DFT results

formula & space group & system & method & result \\
\hline
Al4Ni3Fe & P4/mmm & - & SCAN+rVV10 & electronic density of states near the Fermi level (within about 0.2 eV) 0.543 states/eV per atom \\
Ga2CuAgSe4 & I-4 & under an applied pressure of 4 GPa & GGA-PBEsol & average volume per atom 21.7 Å3/atom \\
OsSc2Zn3 & P4/mmm & - & SevenNet-0 (machine-learned potential) & formation energy from the elements -0.41 eV per atom \\
AuMoZrHf & P4mm & at the lattice parameters of HfZrMoRh & GGA-PBEsol & basal-plane ρe-ph at 300 K 24.54 μΩ·cm; phonon-limited resistivity along the c axis at 300 K 19.20 μΩ·cm; electron-phonon interaction constant lambda 0.510; electron mean free path λ (300 K) 4.869 nm \\